Al2O3(0001) (α phase, fluorinated, bridging F: 15.3 nm⁻²), surface Al atom (bonded to 2 F and 3 O, and to N of the adsorbate; 0.8 Å below the adsorbate-free surface's top heavy atom; one of 2 alike) beside reacted NH (turned into FHN (with F from the slab, on Al)), coverage 0.73 per nm² | r2SCAN ΔSCF on r2SCAN+rVV10 geometries (remark: its lab check passed, but had no case like this; other products may be lower) | aluminum 2p3/2 core-electron binding energy shift (ΔCEBE) from the same level in the substrate -0.15 eV | initial-state term of ΔE_B(Al 2p3/2) relative to the substrate line -0.41 eV | final-state term of ΔE_B(Al 2p3/2) relative to the substrate peak 0.26 eV
clean AlN(10-10), Al atom (in CH3AlCl; bonded to C and Cl, and to 2 N and Al of the surface) of reacted AlMe2Cl (split into CH3AlCl (on Al and N) and CH3 (on Al)), coverage 1.08 per nm² | HSE06 ΔSCF on r2SCAN+rVV10 geometries (remark: not checked against measurements; other products may be lower) | Al 2p3/2 binding energy shift relative to Al bonded to 2 C and Cl in gas-phase AlMe2Cl -1.64 eV
clean RuAl(110), surface Al atom (bonded to 6 Ru and 2 Al, and to Si of the adsorbate; 0.2 Å above the adsorbate-free surface's top heavy atom) beside reacted SiH3(NiPr2) (split into C6H15NSi (on Al and Ru) and 2 × H (on Ru)), coverage 1.00 per nm² | r2SCAN ΔSCF on r2SCAN+rVV10 geometries (remark: its lab check passed, but had no case like this; other products may be lower) | aluminum 2p3/2 core-electron binding energy shift (ΔCEBE) from the same level in the substrate 0.67 eV | initial-state term of ΔE_B(Al 2p3/2) relative to the substrate line 0.76 eV | final-state term of ΔE_B(Al 2p3/2) relative to the substrate peak -0.09 eV
bare NiAl(110), surface Al atom (bonded to 6 Ni and 3 Al, and to Cl of the adsorbate; 0.2 Å above the adsorbate-free surface's top heavy atom) beside reacted GaCl3 (split into Cl2Ga (on Al and Ni) and Cl (on Al and Ni)), coverage 1.08 per nm² | RPBE ΔSCF on r2SCAN+rVV10 geometries (remark: its lab check passed, but had no case like this; other products may be lower) | aluminum 2p3/2 core-electron binding energy shift (ΔCEBE) from the same level in the substrate 0.49 eV